Mg1 Pd2 Sn1 [Fm-3m, no. 225] by DFT-PBEsol (remark: without LO-TO splitting) → ω_max(Γ) 248 cm^-1